DFT results

CoSi growth by thermal ALD from cobalt acetylacetonate, Co(acac)2, followed by Si₂H₆ on a CoSi(100) surface terminated by both Co and Si, doses: 10 Pa for 2 s then 100 Pa for 10 s, with 5 s purges, acac: acetylacetonate by a mean-field microkinetic model on rev-vdW-DF2 (worse than guessing on published processes) (remark: this model missed its lab check; growth from the precursor alone may be false; the model has no sink for the precursor's carbon, so any that stays limits growth; no growth of CoSi, with solid SiO2 favoured; that may be false, as this functional puts deposition too far uphill) => net areal density of Co atoms added per cycle at 200 °C 0.00 atoms/nm², net areal density of Si atoms added per cycle at 200 °C 0.00 atoms/nm²
thermal ALD of CoSi2 on Si-terminated CoSi2(111) from Co(Me-amd)2, then Si3H8, doses: 10 Pa for 2 s then 100 Pa for 10 s, with 5 s purges, Me-amd: N,N'-dimethylacetamidinate by a mean-field microkinetic model on RPBE//rev-vdW-DF2 (worse than guessing on published processes) (remark: this model missed its lab check; growth from the precursor alone may be false; the precursor already loosens a ligand as it lands; the model has no sink for the precursor's carbon, so any that stays limits growth; no growth of CoSi2, with solid C favoured; that may be false, as this functional puts deposition too far uphill; not yet steady; deposition starts late, within 200 more cycles) => net areal density of Co atoms added per cycle at 300 °C 0.096 atoms/nm², net areal density of Si atoms added per cycle at 300 °C 0.095 atoms/nm²